First-principles data

| Compound | Symmetry | System | experiment | Method | Remark | Result |
|---|---|---|---|---|---|---|
| Sb2SSeTe | R3m | 2D sheet, 2 layers thick | - | PBE+D3(BJ) | doubtful | CBM depth below vacuum 4.47 eV |
| MgGeO$_3$ (magnesium metagermanate) | C2/m, No. 12 | - | MgGeO3 (phase not stated): formation enthalpy -1208.3 kJ/mol, or -2.5046 eV/atom (298 K) | DFT (PBEsol) | - | ΔH$_f$ -2.18 eV atom⁻¹ |
| ordered Mg$_{0.5}$Zn$_{0.5}$Se | P6$_3$mc, No. 186 | - | - | GLLB-SC | - | m$_e$* 0.16 m₀ |
| LiAgTaNbO$_6$ | R3, No. 146 | - | - | WC | - | m$_e$* 1.33 m₀ |
| ordered Sn$_{0.5}$Ge$_{0.5}$Bi$_2$Te$_4$ | C2/m, No. 12 | isolated sheet, 1-layer | - | vdW-DF-C09 | doubtful: it includes the strain energy of another functional's geometry | ΔH$_f$ -0.16 eV atom⁻¹ |
| Tl$_2$InSbS$_4$ | I-42m, No. 121 | - | - | PET-MAD-S 1.6 (machine-learned potential) | - | highest zone-center phonon frequency of the computed cell 344.2 cm⁻¹ |
| GeSi3 | P21/m | (010) surface, 5.8 Å film, hydrogen-capped | - | DFT (PBE) | - | ionization energy 5.16 eV |
| Ti2VC3 | Immm | - | - | PET-MAD-S 1.6 (machine-learned potential) | - | K$_0$ 238 GPa |
| ordered In$_{0.5}$Ga$_{1.5}$O$_3$ | R3, No. 146 | neutral indium monovacancy (V$_{\mathrm{In}}$), 40-atom supercell, referenced to the pure elements | - | r2SCAN meta-GGA | - | formation energy E$_f$ 8.70 eV |
| β-silicon nitride | P6$_3$/m, No. 176 | substitutional carbon on the nitrogen site (C$_{\mathrm{N}}$) (site 1 of 2), substitution level 1/16 | undoped Si3N4 (amorphous): band gap 5.0 eV (298 K) | HSE06@PBE | - | calculated largest energy gap near the Fermi level 3.193 eV; calculated E$_{gap}$ (HOMO-LUMO) 1.893 eV; total magnetic moment per cell 1 μB; largest local spin magnetic moment μ$_{spin}$ 0.225 μB |
| MnSb (manganese antimonide) | P6$_3$/mmc, No. 194 | (11-20)-oriented surface, d$_{slab}$ = 6.0 Å | - | DFT (PBE) | - | E$_{vac}$ − E$_F$ 4.16 eV |
| Fe$_2$GaN | P2$_1$, No. 4 | - | - | DFT (PBEsol) | - | minimum interatomic distance 1.853 angstrom |
| TiMoC (11-20) | P3m1, No. 156 | d$_{slab}$ = 6.0 Å | - | DFT (PBE) | - | E$_{vac}$ − E$_F$ 3.03 eV |
| Zr3TiPt4Si4 | Pm | neutral Ti-on-Zr antisite (next to 6 Pt, 5 Si, 2 Ti and 2 Zr), 24-atom cell, from the pure elements | - | DFT (PBEsol) | - | formation energy E$_f$ 0.55 eV |
| AgCuCl2 | P3m1 | (11-20) surface, 7.9 Å film | - | DFT (PBE) | - | ionization energy 5.45 eV |
| ordered MoSTe$_{0.5}$Se$_{0.5}$ | P3m1, No. 156 | neutral sulfur monovacancy (V$_{\mathrm{S}}$) (site 4 of 4), 36-atom supercell, referenced to the pure elements | - | MACE-MPA-0 (machine-learned potential) | doubtful: it includes the strain energy of another functional's geometry | formation energy E$_f$ 2.63 eV |